DFT results

r2SCAN+rVV10//rev-vdW-DF2 run on the reaction N2H4* → 2 NH2* on Mo(321) precovered with 1.8 acac per nm², 1.67 nm² cell, acac: acetylacetonate (remark: the same calculation in rev-vdW-DF2 missed its lab check on clean surfaces' barriers; the layer has a lower arrangement that the search missed) finished: activation barrier from the adsorbed reactant = 0.17 eV, reverse activation barrier from the separately adsorbed products = 3.93 eV
rev-vdW-DF2 run on reaction Ir(cod)(Cp)* → Ir(Cp)* + cod* on Ir(111) precovered with 1.2 (Cp) per nm², 1.61 nm² cell, cod: 1,5-cyclooctadiene (remark: this method missed its lab check on clean surfaces' barriers; a stray imaginary mode, so a lower structure may lie near; DFT didn't follow the whole path) finished: activation barrier from the adsorbed reactant = 2.13 eV, energy of the transition state relative to the gas-phase reactant = 1.08 eV
r2SCAN+rVV10//rev-vdW-DF2 run on reaction Co(CH3C(O)CHC(CH2)O)(acac)* → Co(acac)* + CH3C(O)CHC(CH2)O* on Si-terminated CoSi2(111), acac: acetylacetonate (remark: the same calculation in rev-vdW-DF2 missed its lab check; the saddle has no imaginary mode on a rigid slab; the barrier may be too low, as DFT didn't follow the whole path) finished: activation barrier from the adsorbed reactant = 0.16 eV
r2SCAN+rVV10//rev-vdW-DF2 run on reaction RuO(chd)* → Ru(chd)* + O* on Ru(10-15) precovered with 11.8 O per nm², 1.35 nm² cell, chd: 1,3-cyclohexadiene (remark: the same calculation in rev-vdW-DF2 missed its lab check on clean surfaces' barriers; the layer rearranges into a higher form than its reference, and a lower one may exist; an adsorbed state may be short-lived; the search may have missed a lower arrangement of the layer) finished: activation barrier from the adsorbed reactant = 0.08 eV
optB88-vdW//rev-vdW-DF2 run on the reaction Al(hfac)Cl2* → AlCl2* + hfac* on Al/Cu-terminated θ-CuAl2(101), hfac: hexafluoroacetylacetonate (remark: the same calculation in rev-vdW-DF2 missed its lab check; the surface itself rearranges; DFT didn't follow the whole path) finished: activation barrier from the adsorbed reactant = 1.04 eV
RPBE//rev-vdW-DF2 run on dissociation of adsorbed SiH₃Cl into SiH₂Cl* and H* on Si-terminated MoSi₂(112) (tetragonal phase) bearing 1.8 C₆H₆ per nm², surface cell area 1.65 nm² (remark: DFT didn't follow the whole path; the reactant is unbound in this method, so this means little) finished: activation barrier from the adsorbed reactant = 0.49 eV
rev-vdW-DF2 run on reaction Rh(EtCp)(cod)* → Rh(cyclo[C(CHCH3)CHCHCHCH])(cod)* + H* on Rh(211) precovered with 11.2 H per nm², 1.78 nm² cell, cod: 1,5-cyclooctadiene (remark: this method missed its lab check on clean surfaces' barriers; an adsorbate's ring lies on the surface, and has nearly left its metal) finished: activation barrier from the adsorbed reactant = 0.68 eV
rev-vdW-DF2 run on reaction H2* → 2 H* on Ni-terminated δ-Ni2Si(100) (axes b < a < c) precovered with 13.4 Si per nm², surface cell area 1.05 nm² (remark: this method missed its lab check on clean surfaces' barriers) finished: activation barrier from the adsorbed reactant = 0.75 eV, energy of the transition state relative to the gas-phase reactant = 0.67 eV
r2SCAN+rVV10//rev-vdW-DF2 run on the reaction N2O* → N2* + O* on Pt(111) (remark: the same calculation in rev-vdW-DF2 missed its lab check) finished: activation barrier from the adsorbed reactant = 0.40 eV, energy of the transition state relative to the gas-phase reactant = 0.07 eV
optB88-vdW//rev-vdW-DF2 run on *SiH₃SiH₂ decomposition to *SiH₃ + *SiH₂ over the Ni/Si-terminated (010) facet of NiSi (lattice constants b < a < c) (remark: the same calculation in rev-vdW-DF2 missed its lab check; further bonds break past the saddle) finished: activation barrier from the adsorbed reactant = 0.30 eV
RPBE//rev-vdW-DF2 run on the reaction Ru(acac)2(CO)2* → Ru(acac)(CO)2* + acac* on Al-terminated RuAl(100) precovered with 2.5 CH3 per nm², 1.61 nm² cell, acac: acetylacetonate finished: activation barrier from the adsorbed reactant = 0.92 eV
optB88-vdW//rev-vdW-DF2 run on elementary step Al(CH₃CH(CH₂)CH₃)F* → CH₃CH(CH₂)CH₃* + AlF* on NiAl(100) (Al termination) (remark: the same calculation in rev-vdW-DF2 missed its lab check; the saddle has no imaginary mode on a rigid slab; the barrier may be too low, as DFT didn't follow the whole path) finished: activation barrier from the adsorbed reactant = 0.42 eV